Calculated properties

| Formula | System | Method | WBI(B–O_leaving) | IAO partial charge of the central B [e] | net atomic charge of the leaving O from IAO population analysis [e] |
|---|---|---|---|---|---|
| second transition state in the aqueous cleavage of the B-O bond of B(OH)F-OSi(OH)3 (a cluster model of borosilicate glass) by water (helped by NH3) | 3 further explicit waters, etchant at 1 mol/L, associative path; at this point: H transfer | ωB97M-V/SMD//B3LYP-D4 | 0.81 | 0.96 | -0.92 |
| the second intermediate in the aqueous cleavage of the B-O bond of BF2-OSi(OH)3 (a cluster model of borosilicate glass) by two HF | 3 further explicit waters, etchant at 1 mol/L, its parts already together, associative path; at this point: adduct | ωB97M-V/SMD//B3LYP-D4 | 0.60 | 1.10 | -0.76 |